Calculated properties

Compound & Case & Method & Remark & Energy of mixing from C and Si as such sheets [meV/atom] \\
\hline
Si$_{3}$C$_{5}$ & isolated sheet & GGA-PBE & doubtful: the cell and its end members may not have kept one structure & 276.0 \\